We ran rev-vdW-DF2 on the band of the symmetric As-H stretch of AsH2 bonded to Si (one mode per cell) at the reacting site after the step AsH3(g) → AsH2* + H* (at an adatom and the nearest rest atom (bare Si and bare Si)) on clean Si(111)-2×2 with adatoms (1.5 nm² surface cell) (remark: not checked against measurements; the product may have lower forms) and found that its infrared band strength per cell for out-of-plane polarisation is 5.2 km/mol.

When a pair made of an aluminum-on-silicon substitution and a hydrogen interstitial in HfSiO₄ in I4₁/amd (charge +1, spin 1/2, about C1 symmetry, nucleus: O with 1 Al at 1.81 Å and 2 Hf at 2.20 to 2.33 Å, with the most spin) is calculated with HSE06, the isotropic hyperfine parameter a for ¹⁷O is -48.9 MHz, the uniaxial hyperfine constant b of the oxygen-17 nucleus (A∥ = a + 2b) is -125 MHz, the ¹⁷O quadrupolar coupling constant CQ is -14.3 MHz, the asymmetry parameter of the electric-field-gradient (EFG) tensor is 0.18, the N↑ − N↓ in the atom's Voronoi cell is 0.834 electrons and the Ns↑ − Ns↓ in the atom's PAW sphere is 0.012 electrons.

When a Si atom (bonded to 1 O at 1.83 Å and 3 C at 1.85 to 1.86 Å; 1.9 Å from the defect's centre; 2.3 Å into the 4H-SiC from the interface) at a C vacancy (charge +1; spin moment 1 μB; 2.2 Å into the 4H-SiC from the interface) in a stack of SiO2 on 4H-SiC(11-20) is calculated with HSE06 ΔSCF (remark: atoms' shifts narrowly missed their lab check; one small model of the interface; the mean of any spin-split line; atoms move off their sites; the frozen core made Si's shifts 12% too large in test molecules), the defect-induced shift in the Si 2p binding energy of the same atom is 1.53 eV.

We ran LDA on a (001) superlattice of perovskite SrTiO3 and SrHfO3 (1 and 3 cation planes in turn, stress-free, space group Pc, pseudocubic axes a ≤ b, single domain at 0 K and fixed strain) (remark: not checked against measurements; the cell is polar, so this may be a frozen ferroelectric's response; omits the quantum motion that keeps real SrTiO3 non-polar) and found that its smallest principal value of the zero-frequency dielectric tensor is 29.7, its intermediate principal value of the static permittivity tensor is 30.5 and its maximum principal static relative permittivity is 40.9.

When a lead-on-cadmium substitution in zinc-blende CdS in F-43m is calculated with r2SCAN with HSE06 band edges (remark: such peaks were too low in GaN), the luminescence band maximum for radiative capture of an electron by the defect with charge +1 is 0.84 eV.

When a pair made of an aluminum-on-indium substitution and a molybdenum-on-indium substitution in bixbyite In₂O₃ (lowest-energy configuration for each charge state) is calculated with DD-r2SCAN (remark: the supercell may bias an open shell's anisotropy; not checked against measurements), the algebraically smallest eigenvalue of Pij, the elastic dipole tensor, in the +2 charge state with EF at the valence-band edge (positive if the crystal expands) is -17.5 eV, the intermediate principal value of the force dipole tensor (elastic dipole, positive for dilation of the crystal) in the +2 charge state, EF at the valence band top is -12.6 eV and the largest elastic dipole eigenvalue at charge +2, Fermi energy at the valence-band maximum (positive if the lattice expands) is -10.9 eV.

When the band of the Mo-Cl stretch of Cl bonded to Mo (one mode per cell) at the reacting site after the step O-MoCl3(OH)* + H2O → O-MoCl2(OH)2* + HCl (earlier: MoCl5 binds at O-H and loses Cl as HCl, then H2O replaces the grafted group's Cl with OH, releasing HCl) on hydroxylated (101) face of α-cristobalite SiO₂ with 4.9 OH nm⁻² present as single silanols (1.6 nm² surface cell) is calculated with rev-vdW-DF2 (remark: not checked against measurements; the product may have lower forms), the infrared band strength per cell for out-of-plane polarisation is 23 km/mol.

We ran r2SCAN on an O atom (bonded to 1 In and 2 Ga; 3.65 Å from the defect) at an O vacancy (charge +2; the missing O was bonded to 2 Ga and 2 Zn; nearest metals Ga at 2.1 Å, Zn at 2.2 Å, Zn at 2.3 Å, Ga at 2.4 Å and In at 3.4 Å) in InGaZnO₄ quenched into the amorphous state at 3 K ps⁻¹ (remark: such values missed their lab check; a learned potential made the glass) and found that its ¹⁷O quadrupolar coupling constant C_Q is 5.31 MHz and its EFG tensor asymmetry is 0.22.

When H replacing O in the TiN(001) / a-Al₂O₃ / TiN(001) stack with 5.2 O atoms per nm² in excess (amorphous Al₂O₃ region, 8.8 Å away from the last atomic plane of the electrode at interface 1, bonded to 3×Al, 8.6×10¹³ cm⁻²) is calculated with HSE06 (remark: one site in one model; includes another atom's leaving its site), the defect charge state q at the Fermi level of the electrode is 1 e, the Bader charge transfer from defect to electrode, in electrons gained by the electrode is 0.35, the shortest bond length of the H atom, to Al is 1.700 angstrom and the QTAIM atomic charge of H is -0.79 e.

We ran PBEsol on HSE06 geometries on a pair made of a tantalum-on-hafnium substitution and a zirconium-on-hafnium substitution in HfO₂ in Pca2₁ (q = -1, S = 1, approximate C1 symmetry) (remark: the electron may be partly the host's own) and found that its total spin-up minus spin-down population of the Hf atoms is 0.25 electrons, its total spin-up minus spin-down population of the O atoms is 0.56 electrons, its total spin-up minus spin-down population of the Ta atoms is 1.09 electrons and its total spin-up minus spin-down population of the Zr atoms is 0.10 electrons.

When an α-In₂Se₃-type monolayer of AlInS₃ (S-Al-S-In-S from the bottom) (polar start, lower cation fourfold and upper cation sixfold coordinated, relaxed) is calculated with LDA (remark: not checked against measurements; another form is lower than the polar one), the VB edge position relative to E_vac on the upper side is -6.962 eV and the conduction band minimum relative to the top vacuum level is -5.479 eV.

When indium substituting for silicon near the interface of amorphous SiO₂ on amorphous InGaZnO₄, model 2 (5.7 Å deep in the a-SiO₂ layer measured from interface 1, bonded to 4 O) is calculated with TASK (remark: one site in one model; one charge is only metastable; involves a charge at which the stack's own anions bond to each other; the same calculation in HSE06 missed its lab check), the (+1/0) charge transition level above the VBM of amorphous InGaZnO₄ is -1.00 eV.

When diffusion of Si along the Σ3 (111) symmetric tilt grain boundary with a [1-10] tilt axis in bcc W is calculated with r2SCAN (remark: this method missed its lab check), the energy change on segregation from the lowest-energy site in bulk W (negative if energetically favourable) is -1.65 eV.

When a parallel bilayer of GaSe-type AlSe on SnS₂ in AbC BccB stacking (sites labeled bottom to top, uppercase for anions and lowercase for cations, strained to the same lattice parameter) is calculated with rev-vdW-DF2 (remark: not checked against measurements), the electrostatic potential offset between vacuum plateaus (top minus bottom) is 146.7 mV, the interlayer shear mode (SM) frequency for rigid layers is 17.0 cm^-1 and the ω_LBM (rigid layers) is 32.5 cm^-1.

We ran TASK on r2SCAN+rVV10 geometries on Sb-doped 2H-MoS₂ (P63/mmc) with 2.08% of S sites substituted (7.7×10²⁰ cm⁻³) (bulk layered structure, periodically repeated neutral impurities, r2SCAN+rVV10 lattice of the pure host, spin-orbit coupling not included) (remark: the same calculation in HSE06 missed its lab check) and found that its hole optical effective mass along c from the rigid bands of the pristine host at equal carrier density is 1.02 m₀ and its Drude optical mass transverse to c for the rigid valence bands of the undoped host with the same number of holes is 0.748 m₀.

When the cleavage of SiH₃Cl* into SiH₂Cl* and H* on the (111) face of Ni/Si-terminated NiSi predosed with 1.9 Me-amd per square nanometre (1.54 nm² cell, Me-amd: N,N'-dimethylacetamidinate) is calculated with r2SCAN+rVV10//rev-vdW-DF2 (remark: not checked against measurements; an adsorbed state may be short-lived; the layer rearranges into a higher form than its reference, and a lower one may exist; the search may have missed a lower arrangement of the layer), the reaction energy E_rxn, non-interacting separate adsorbates is -1.19 eV.

When the ligand transfer F* + HCl → Cl* + HF, which hands Cl to a top Sn atom (originally bonded to 6 F) on SnF4(001) (1.65 nm² cell) is calculated with ωB97M-V//r2SCAN+rVV10 (remark: not checked against measurements), the reactant adsorption energy before reaction (negative means binding) is -0.25 eV and the ΔE_rxn (separated reactants → separated products) is -0.36 eV.

When an O atom (bonded to 1 In and 2 Ga; 3.46 Å from the defect) at an O vacancy (charge +2; the missing O was bonded to 1 In and 2 Ga; nearest metals Ga at 1.9 Å, Ga at 2.1 Å, In at 2.4 Å, In at 3.4 Å and In at 3.6 Å) in a-InGaO (In:Ga = 1:1) is calculated with r2SCAN (remark: not checked against measurements; a learned potential made the glass; without the cell's charged background, about 0.2 eV higher per unit of positive charge; with the core hole its sign may differ), the O 1s XPS binding energy shift (initial-state approximation) referenced to the mean of all O sites in the defect-free film is 0.02 eV and the O 1s binding energy shift in the initial-state approximation, relative to the same atom without the defect is 0.24 eV.

When an In atom (neighbours O at 2.08, 2.09, 2.12 and 2.35 Å; H at 1.91 Å; nearest metal Zn at 3.03 Å; 1.91 Å from the defect) at an O vacancy holding one H (charge 0; as H on metal; the missing O was bonded to 1 In and 2 Zn; nearest metals Zn at 1.6 Å, In at 2.1 Å, Zn at 2.3 Å, In at 2.9 Å and Zn at 3.4 Å) in a-InZnO (In:Zn = 1:1) is calculated with HSE06 on r2SCAN geometries (remark: not checked against measurements; a learned potential made the glass; this method's Ga and In couplings were 30 to 70% too small in two measured radicals; the isotropic part lacks core polarization; this form is never the stable one in HSE06), the ¹¹⁵In isotropic hyperfine coupling constant is 198 MHz, the smallest-magnitude principal value of the ¹¹⁵In hyperfine tensor is 187 MHz, the ¹¹⁵In hyperfine coupling tensor principal component (intermediate in magnitude) is 187 MHz and the principal ¹¹⁵In hyperfine coupling constant of greatest magnitude is 218 MHz.

When the AlH(CH₃)* → AlH* + CH₃* step on Al-terminated D0₂₃ ZrAl₃(110) is calculated with optB88-vdW//rev-vdW-DF2 (remark: this method puts whole depositions too far uphill), the reaction energy E_rxn, non-interacting separate adsorbates is 0.39 eV.

We ran harmonic transition-state theory on rev-vdW-DF2 on F transfer to the surface (MoF₅* → MoF₄* + F*) on the Si-terminated Mo₃Si(110) slab with a preadsorbed Mo layer of 17.7 atoms nm⁻² (supercell area of 1.35 nm²) (remark: this method missed its lab check on clean surfaces' barriers; an adsorbed state may be short-lived; it may split as it lands; may be too fast, as any rise to the separated fragments isn't counted; further bonds break past the saddle) and found that its log10 of the forward rate constant in s⁻¹ at 200 °C is 12.5, its log10 of the forward rate constant in s⁻¹ at 300 °C is 12.5 and its log10 of the forward rate constant in s⁻¹ at 400 °C is 12.5.

We ran r2SCAN on a Zn atom (bonded to 4 O; 3.03 Å from the defect) at an O vacancy holding one H (charge -1; as H on metal; the missing O was bonded to 2 In and 2 Zn; nearest metals Zn at 1.8 Å, In at 1.9 Å, In at 1.9 Å, Zn at 2.5 Å and Zn at 3.1 Å) in a-InGaZnO (In:Ga:Zn = 5:1:6) (remark: such values missed their lab check; a learned potential made the glass; the structure isn't a minimum in HSE06; metals trap two of the electrons, and in HSE06 such forms are almost never as stable as charge +1) and found that its electric quadrupole interaction constant C_Q(⁶⁷Zn) is -20.4 MHz and its EFG tensor asymmetry is 0.84.

We ran optB86b-vdW on r2SCAN geometries on Zn on Si's site in CoSi2 in Fm-3m (remark: not checked against measurements) and found that its dissolution energy of Zn with elemental bulk Zn and Si as reference states is 1.20 eV.

When a pair made of a carbon-on-oxygen substitution and an oxygen vacancy defect in sapphire (Al₂O₃) (net spin moment: 1 μB for charge -1, 0 μB for charge -2, metastable defect configuration for charge -2) is calculated with HISS (remark: such values missed their lab check), the lattice relaxation energy in charge state -1, starting from the relaxed structure of charge state -2 is 1.32 eV, the S (q = -1, from the q = -2 geometry) is 24, the effective mode energy in charge state -1, one-dimensional -1/-2 configuration coordinate is 46 meV, the lattice relaxation energy in charge state -2, starting from the relaxed structure of charge state -1 is 1.55 eV, the S (q = -2, from the q = -1 geometry) is 28 and the effective mode energy in charge state -2, one-dimensional -1/-2 configuration coordinate is 46 meV.